DFT results

Compound, Symmetry, Theory, Remark, E_f [eV/atom], observed
Ti4C2PSe, P-6m2, RPA@PBEsol, doubtful: it includes the strain energy of another functional's geometry, -1.12, -
CaAgZnSi2, I-4m2, MACE-MPA-0 (machine-learned potential), -, -0.30, -
rutile niobium dioxide, -, r²SCAN, -, -2.80, formation enthalpy -2.75 eV/atom (rutile type)
RbBiSTe, R3m, GGA-PBEsol, -, -0.69, -